First-principles data

An O atom (bonded to 1 In, 2 Ga and 1 Zn at 1.89 to 2.22 Å) in amorphous InGaZnO4 (defect-free, quenched sample 8) was studied in r2SCAN (remark: such values missed their lab check; a learned potential made the glass), where its ¹⁷O quadrupole coupling constant (C_Q) equals 3.48 MHz and its quadrupole asymmetry parameter η equals 0.49.